DFT results

According to GGA-PBEsol, rhombohedral InAlPAs(11-20) [R3m] (8.1 Å thin film) has an avg. NN distance rNN of 2.430 Å, a distance between the top and bottom atomic planes of the slab of 7.090 Å and a shortest nearest-neighbor distance of 2.352 Å. According to GGA-PBEsol, monoclinic Na2CdSnSe4(010) [C2/m] (4.0 Å thin film) has an avg. NN distance rNN of 2.648 Å, a distance between the top and bottom atomic planes of the slab of 2.559 Å and a shortest nearest-neighbor distance of 2.544 Å. At the GGA-PBEsol level, rhombohedral InGaSbBi(11-20) [R3m] (4.5 Å thin film) shows an avg. NN distance rNN of 2.698 Å, a distance between the top and bottom atomic planes of the slab of 3.221 Å and a shortest nearest-neighbor distance of 2.611 Å. At the GGA-PBEsol level, the (100) surface of Zr2CN [P4/nmm] (4.9 Å film) shows an avg. NN distance rNN of 2.238 Å, a distance between the top and bottom atomic planes of the slab of 3.226 Å and a shortest nearest-neighbor distance of 2.204 Å. According to GGA-PBE, trigonal YSc2N3(10-10) [P-3m1] (8.5 Å thin film) has an avg. NN distance rNN of 2.109 Å, a distance between the top and bottom atomic planes of the slab of 7.031 Å and a shortest nearest-neighbor distance of 1.993 Å. At the GGA-PBEsol level, a (11-20)-oriented surface of trigonal BaHfS3 (barium hafnium sulfide) [P3m1] (6.7 Å thin film) shows an avg. NN distance rNN of 2.512 Å, a distance between the top and bottom atomic planes of the slab of 6.470 Å and a shortest nearest-neighbor distance of 2.290 Å. At the GGA-PBEsol level, the (110) surface of TiVGe2Si2 [F222] (4.1 Å film) shows an avg. NN distance rNN of 2.412 Å, a distance between the top and bottom atomic planes of the slab of 2.892 Å and a shortest nearest-neighbor distance of 2.333 Å. At the GGA-PBEsol level, a (0001) surface slab of Ni (nickel) (approx. thickness 10 Å, Co instead of the outermost Ni) shows an avg. NN distance rNN of 2.417 Å, a thickness excluding van der Waals radii of 7.947 Å and a substituent–host nearest-neighbor distance in the film of 2.409 Å. At the GGA-PBEsol level, rhombohedral InGaPSb(11-20) [R3m] (8.4 Å thin film) shows an avg. NN distance rNN of 2.499 Å, a distance between the top and bottom atomic planes of the slab of 7.655 Å and a shortest nearest-neighbor distance of 2.367 Å. According to GGA-PBEsol, hexagonal CdZn2Se3(10-10) [P6_3mc] (7.1 Å thin film) has an avg. NN distance rNN of 2.426 Å, a distance between the top and bottom atomic planes of the slab of 5.486 Å and a shortest nearest-neighbor distance of 2.331 Å. At the GGA-PBE level, the (100) surface of SnGeO4 [Pmn21] (4.6 Å film) shows an avg. NN distance rNN of 1.823 Å, a distance between the top and bottom atomic planes of the slab of 4.993 Å and a shortest nearest-neighbor distance of 1.656 Å. At the GGA-PBEsol level, α-quartz germania(0001) [P3_221] (7.6 Å thin film) shows an avg. NN distance rNN of 1.758 Å, a distance between the top and bottom atomic planes of the slab of 5.561 Å and a shortest nearest-neighbor distance of 1.728 Å. According to GGA-PBE, a (100)-oriented surface of tetragonal Li2CN2 (lithium carbodiimide) [I4/mmm] (3.7 Å thin film) has an avg. NN distance rNN of 1.536 Å, a distance between the top and bottom atomic planes of the slab of 1.659 Å and a shortest nearest-neighbor distance of 1.237 Å. At the GGA-PBEsol level, a (001)-oriented surface of frohbergite (iron ditelluride) (7.7 Å thin film) (remark: doubtful) shows an avg. NN distance rNN of 2.412 Å, a distance between the top and bottom atomic planes of the slab of 5.825 Å and a shortest nearest-neighbor distance of 2.378 Å. According to GGA-PBEsol, the (100) surface of Sr2FeO3Cl [P4/nmm] (3.9 Å film) (remark: not the ground state) has an avg. NN distance rNN of 2.207 Å, a distance between the top and bottom atomic planes of the slab of 3.304 Å and a shortest nearest-neighbor distance of 1.867 Å. According to GGA-PBE, the (010) surface of Ga3P2As [Imm2] (17.8 Å film) has an avg. NN distance rNN of 2.390 Å, a distance between the top and bottom atomic planes of the slab of 16.23 Å and a shortest nearest-neighbor distance of 2.355 Å. According to PBE+D3(BJ), an isolated sheet of monoclinic Hf3S4Se2 [C2/m] (2 layers thick) has an avg. NN distance rNN of 2.557 Å, a thickness excluding van der Waals radii of 9.238 Å and a mean interlayer distance of 5.946 Å. According to GGA-PBE, alpha-iron(111) (10.6 Å thin film) has an avg. NN distance rNN of 2.399 Å, a distance between the top and bottom atomic planes of the slab of 9.629 Å and a shortest nearest-neighbor distance of 2.358 Å. According to GGA-PBE, orthorhombic Sc3InAlN5(010) [Imm2] (6.8 Å thin film) has an avg. NN distance rNN of 2.182 Å, a distance between the top and bottom atomic planes of the slab of 4.585 Å and a shortest nearest-neighbor distance of 2.050 Å. At the GGA-PBEsol level, trigonal Ga2NP(11-20) [P3m1] (5.3 Å thin film) shows an avg. NN distance rNN of 2.002 Å, a distance between the top and bottom atomic planes of the slab of 4.316 Å and a shortest nearest-neighbor distance of 1.854 Å. According to GGA-PBE, cubic CaSr3(111) [Pm-3m] (6.8 Å thin film) has an avg. NN distance rNN of 3.961 Å, a distance between the top and bottom atomic planes of the slab of 3.314 Å and a shortest nearest-neighbor distance of 3.961 Å. According to GGA-PBEsol, rhombohedral ZrTiC2(11-20) [R-3m] (6.4 Å thin film) has an avg. NN distance rNN of 2.060 Å, a distance between the top and bottom atomic planes of the slab of 4.726 Å and a shortest nearest-neighbor distance of 2.014 Å. At the GGA-PBE level, a (100) surface slab of InBi (indium bismuthide) (approx. thickness 10 Å, Sb instead of the outermost Bi) shows an avg. NN distance rNN of 3.094 Å, a thickness excluding van der Waals radii of 7.363 Å and a substituent–host nearest-neighbor distance in the film of 3.037 Å. According to GGA-PBEsol, rhombohedral PtTe(10-11) [R-3m] (13.5 Å thin film) has an avg. NN distance rNN of 2.570 Å, a distance between the top and bottom atomic planes of the slab of 13.99 Å and a shortest nearest-neighbor distance of 2.556 Å. According to GGA-PBE, a sheet of HfZrTa2Se8 has an avg. NN distance rNN of 2.631 Å, a thickness excluding van der Waals radii of 3.268 Å, an a of 7.251 Å, a b of 12.61 Å, an average nearest-neighbor distance around Hf (CN = 6) of 2.674 Å and an average nearest-neighbor distance around Zr (CN = 6) of 2.691 Å. According to GGA-PBEsol, the (001) surface of ZnPt [P213] (7.3 Å film) has an avg. NN distance rNN of 2.535 Å, a distance between the top and bottom atomic planes of the slab of 5.645 Å and a shortest nearest-neighbor distance of 2.485 Å. According to PBE+D3(BJ), a sheet of LiO4I [I41/a] (3 layers) has an avg. NN distance rNN of 1.836 Å, a thickness excluding van der Waals radii of 8.271 Å and a mean interlayer distance of 3.064 Å. According to GGA-PBE, rocksalt magnesia(110) (9.0 Å thin film) has an avg. NN distance rNN of 2.047 Å, a distance between the top and bottom atomic planes of the slab of 7.424 Å and a shortest nearest-neighbor distance of 2.016 Å. At the GGA-PBEsol level, monoclinic Pt2Al9(001) [P2_1/c] (13.2 Å thin film) shows an avg. NN distance rNN of 2.520 Å, a distance between the top and bottom atomic planes of the slab of 12.81 Å and a shortest nearest-neighbor distance of 2.424 Å. At the GGA-PBEsol level, orthorhombic W3Mo2(010) [Fmmm] (4.4 Å thin film) shows an avg. NN distance rNN of 2.564 Å, a distance between the top and bottom atomic planes of the slab of 2.137 Å and a shortest nearest-neighbor distance of 2.496 Å. According to GGA-PBE, the (10-10) surface of Sn3PtTe8 [P-3m1] (11.1 Å film) has an avg. NN distance rNN of 2.875 Å, a distance between the top and bottom atomic planes of the slab of 10.90 Å and a shortest nearest-neighbor distance of 2.699 Å. At the GGA-PBEsol level, a (100)-oriented surface of white tin (tin) (14.6 Å thin film) shows an avg. NN distance rNN of 3.014 Å, a distance between the top and bottom atomic planes of the slab of 11.84 Å and a shortest nearest-neighbor distance of 3.013 Å.